DFT results

| Compound | Space group | System | Functional | Remark | Result |
|---|---|---|---|---|---|
| In2Al2SeS3 | C2/m | - | r2SCAN meta-GGA | - | density of states within about 0.4 eV of the Fermi energy 0.063 states/eV per atom |
| FePt9Cu2 | P4/mmm | - | SOGGA | - | density of states within about 0.4 eV of the Fermi energy 0.897 states/eV per atom; spin polarization around the Fermi energy -11.59 %; maximum site-projected spin moment 3.155 μB |
| stannite Cu2ZnGeS4 | - | - | HSE06 hybrid DFT | - | average volume per atom 18.8 Å³ per atom |
| La3AsS | P2_1/m | - | PET-MAD-S 1.6 (machine-learned potential) | without LO-TO splitting | maximum zone-center phonon frequency (no LO-TO splitting) 264 cm^-1 |
| PtAu5 | P-62m | -3% uniaxial strain along [1-100] | EAM (force field) | - | average volume per atom 17.3 Å³ per atom |
| BaSrCaFeO6 | P4_2/mmc | - | SOGGA | - | density of states within about 0.4 eV of the Fermi energy 0.470 states/eV per atom; spin polarization around the Fermi energy -49.46 %; maximum site-projected spin moment 2.251 μB |
| ReW2S2Se4 | P3m1 | - | r2SCAN+rVV10 | - | mass per unit volume 8.326 g/cm³; average distance from each atom to its closest neighbor 2.485 Å; cell parameter a 3.301 Å; unit-cell parameter c 19.73 Å; avg. NN distance at the W site (6 neighbors) 2.533 Å |
| rock-salt ZrS | Fm-3m | - | RPA@r2SCAN | doubtful: it includes the strain energy of another functional's geometry | relative energy E_rel (reference: P4/nmm structure) 83.73 meV atom⁻¹ |
| ordered PtS1.6Se0.4 | P-3m1 | at 1 GPa | TPSSh | - | calculated band-gap energy 0.73 eV |
| FeCo3N | Pm-3m | - | SCAN | - | net magnetization 1.59 Bohr magnetons per atom |
| HfV5Cr2 | I4/mmm | - | DFT (PBEsol) | - | average volume per atom 13.4 Å³ per atom |
| In4GeS3 | I4/mmm | - | PBEsol+D3(BJ) | - | calculated band-gap energy 0.00 eV |